{"formula": "hexagonal Mg3 Pt1", "sg": "P63/mmc", "case": "r2SCAN structure", "xc": "PBEsol + Boltzmann transport with a constant mean free path", "remark": "not checked against measurements", "orbital magnetoresistance with the field perpendicular to the current (three-axis average, field × mean free path = 100 T nm) [%]": 1.8, "orbital magnetoresistance with the field perpendicular to the current (three-axis average, field × mean free path = 1000 T nm) [%]": 37, "longitudinal orbital MR (three-axis average, field × mean free path = 100 T nm) [%]": 0.82, "longitudinal orbital MR (three-axis average, field × mean free path = 1000 T nm) [%]": 16}
{"formula": "wurtzite aluminum nitride", "case": "(V_{Al}–B_{Al}) defect complex, charge 0, spin 3/2, about C1 symmetry, nucleus: Al with 4 N at 1.86 to 1.91 Å, 5.28 Å from the atom with the most spin", "xc": "PBEsol on HSE06 geometries", "remark": "the sign means little, as η is near 1", "aluminum-27 nuclear quadrupole coupling eQV_zz/h [MHz]": -3.06}
{"formula": "cubic iridium (Ir)", "sg": "Fm-3m", "case": "unsupported (111) film with a thickness of 0.67 nm, made, 3 atomic layers", "xc": "r2SCAN meta-GGA", "remark": "this method missed its lab check on elements' work functions", "WF [eV]": 5.41}
{"formula": "amorphous InGaZnO4 (cooled at 270 K/ps)", "case": "In atom (bonded to 6 O; 3.28 Å from the defect) at interstitial H (charge +1; as a hydroxyl; nearest metals Ga at 2.4 Å, In at 2.6 Å, In at 2.8 Å, Zn at 2.9 Å and Ga at 3.1 Å)", "xc": "r2SCAN meta-GGA", "remark": "such values missed their lab check, which had only other elements; a learned potential made the glass", "¹¹⁵In NQCC (C_Q) [MHz]": 159, "EFG asymmetry parameter η": 0.41}
{"formula": "the gas-phase protolysis SiCl(CH3)3 + N2H4 → Si(CH3)3(NHNH2) + HCl", "xc": "ωB97M-V//ωB97X-D3(BJ)", "enthalpy change from reactants to products at 298 K [kJ mol⁻¹]": 52.9, "molar Gibbs energy change on reaction at 100 °C and a pressure of 1 bar [kJ mol⁻¹]": 54.1, "molar Gibbs energy change on reaction at 200 °C and a pressure of 1 bar [kJ mol⁻¹]": 54.4, "molar Gibbs energy change on reaction at 300 °C and a pressure of 1 bar [kJ mol⁻¹]": 54.6, "molar Gibbs energy change on reaction at 400 °C and a pressure of 1 bar [kJ mol⁻¹]": 54.6}
{"formula": "gaseous TeH(tBu)", "xc": "PBE0-D3(BJ)", "dipole moment [D]": 1.63, "HOMO level [eV]": -6.00, "computed E_gap (HOMO-LUMO) [eV]": 5.25, "vibrational zero-point energy [kJ mol⁻¹]": 335.6, "molar entropy under standard conditions of pressure, 298 K [J/(mol K)]": 361, "harmonic frequency of the strongest IR band [cm^-1]": 1179}
{"formula": "hexagonal tantalum nitride (TaN)", "sg": "P-6m2", "case": "WC-type structure, in tension along [2-1-10], other stresses relaxed", "xc": "DFT (PBEsol)", "true stress at 15% elongation [GPa]": 56.5, "true stress at 17.5% elongation [GPa]": 60.7, "true stress at 20% elongation [GPa]": 63.5, "true stress at 22.5% elongation [GPa]": 64.7, "true stress at 25% elongation [GPa]": 64.9, "true stress at 27.5% elongation [GPa]": 64.0}
{"formula": "Ta(N(CH3)2)2 on the Si termination of TaSi2(10-12)", "xc": "RPBE//rev-vdW-DF2", "remark": "the same calculation in rev-vdW-DF2 missed its lab check", "formation energy taking Ta(s), CH4(g), NH3(g) and H2(g) as the reference states [eV]": 3.34}